Simulation summary

Within rev-vdW-DF2, the reaction Al(CH3CH(CH2)CH3)2(iPr-amd)* → Al(CH3CH(CH2)CH3)2* + iPr-amd* on Al/Cu-terminated θ-CuAl2(101) (iPr-amd: N,N'-diisopropylacetamidinate) (remark: this method puts whole depositions too far uphill) is found to have an energy of reaction with all species adsorbed separately of -0.18 eV.
the surface step C2H4* + O* → CH2CH* + OH* on the (100) face of rhodium was studied in RPBE//rev-vdW-DF2 (remark: not checked against measurements), where its energy of reaction with all species adsorbed separately equals -0.15 eV.
The reaction Si-C + CH3OH → Si-OCH3 + H-C of one molecule with one Si-C bond in a-SiC:H with 42 at.% H (modeled as Si40C44H60) (one 1.89 Å Si–C bond selected for low product energy, attacked Si with 4 C neighbours, leaving C with 1 H and 3 Si neighbours at 84°, 113° and 116° to the bond) was studied in rev-vdW-DF2 on r²SCAN+rVV10 geometries (remark: the same calculation in r2SCAN+rVV10 missed its lab check on reaction energies; the glass is a bond-switching model), where its product-state energy with the free molecule plus empty glass as the zero of energy (negative = more stable) equals -1.51 eV.
Within rev-vdW-DF2, the reaction Si2H6* → 2 SiH3* on Si-terminated tetragonal MoSi2(112) precovered with 1.8 C6H6 per nm² (slab area 1.65 × 10⁻¹⁴ cm² per cell) (remark: not checked against measurements; an adsorbed state may be short-lived) is found to have an energy of reaction with all species adsorbed separately of -0.79 eV.
the reaction H2O2* → 2 OH* on Pt(111) was studied in RPBE//rev-vdW-DF2 (remark: not checked against measurements), where its energy of reaction with all species adsorbed separately equals -1.28 eV.
Within optB88-vdW//rev-vdW-DF2, the reaction Ru(CH3CH(CH2)CH3)F4* → RuF4* + CH3CH(CH2)CH3* on Al/Ru-terminated RuAl(110) (remark: this method puts whole depositions too far uphill) is found to have an energy of reaction with all species adsorbed separately of -0.41 eV.
The reaction B-N + HCl → B-Cl + H-N of one molecule with one B-N bond in amorphous BN with sp² bonding (mean of representative bonds, n = 3) was studied in r²SCAN+rVV10 (remark: this method missed its lab check on reaction energies; the glass is a bond-switching model; many such bonds gave no path), where its product-state energy with the free molecule plus empty glass as the zero of energy (negative = more stable) equals 0.36 eV.
Within optB88-vdW//rev-vdW-DF2, SiBrI3(ads) → SiBrI2(ads) + I(ads) on Si-terminated Mo5Si3(110) (remark: not checked against measurements) is found to have an energy of reaction with all species adsorbed separately of -0.54 eV.
the reaction TiCpCl3* + SiH3* → TiCpCl2* + SiH3Cl* on Si/Ti-terminated Ti5Si3(0001) was studied in RPBE//rev-vdW-DF2 (remark: this method puts whole depositions too far uphill; the program warned about an electronic state; an adsorbate's ring lies on the surface, and has nearly left its metal), where its energy of reaction with all species adsorbed separately equals -0.46 eV.
Within r²SCAN+rVV10, the reaction O-SiH2I* + O → O-SiHI* + OH (hydrogen abstraction by a radical; following O-H* + SiH2I2 → O-SiH2I* + HI; the grafted Si is bonded to one O of the surface) on α-cristobalite SiO2(101) with 4.9 single silanols per nm² (1.63 nm² cell) (remark: not checked against measurements) is found to have an energy of reaction ΔE_r (reactants and products both separated) of -0.74 eV.
Within rev-vdW-DF2, the reaction Ta((CH3)3CN)(N(CH3)2)2* → Ta((CH3)3CN)(N(CH3)2)* + N(CH3)2* on N-terminated ε-TaN(10-11) (remark: this method puts whole depositions too far uphill) is found to have an energy of reaction with all species adsorbed separately of -0.06 eV.
The reaction Ge-Se + NH3 → Ge-NH2 + H-Se of one molecule with one Ge-Se bond in non-crystalline GeSe2 (attack on the Ge of an GeSe4 unit at one 2.4 Å bond chosen for a low saddle point, leaving Se shared by 2 Ge with a bridging angle of 79°) was studied in rev-vdW-DF2 on r²SCAN+rVV10 geometries (remark: the same calculation in r2SCAN+rVV10 missed its lab check on reaction energies; a learned potential made the glass), where its product-state energy with the free molecule plus empty glass as the zero of energy (negative = more stable) equals 0.20 eV.